Computed values

TiCoIr in Imma was studied in revTPSS (remark: doubtful: it includes the strain energy of another functional's geometry), where its mixing energy relative to TiCo2 and TiIr2 in the Fd-3m structure equals -94.21 meV/atom.

Within DFT (LDA), Ti2CoIr3 in R-3m (remark: doubtful: it includes the strain energy of another functional's geometry) is found to have a mixing energy relative to TiCo2 and TiIr2 in the Fd-3m structure of -92.04 meV/atom.